Simulation summary

According to r2SCAN, ordered Na$_{1.5}$Li$_{0.5}$ZnGeSe$_4$ in P1, no. 1 (remark: doubtful: the cell and its end members may not have kept one structure) has an energy of mixing from Li2ZnGeSe4 and Na2ZnGeSe4 in the Pc structure of 14.60 meV/atom.

According to HSE06, RbScZnBrCl$_5$ in P1, no. 1 has a density of 2.720 g/cm³, a mean distance to the nearest neighbour of 2.590 Å, a lattice constant a of 6.482 Å, a lattice constant b of 6.577 Å, a lattice constant c of 7.451 Å and a mean distance from Br to its 2 nearest neighbours of 2.639 Å.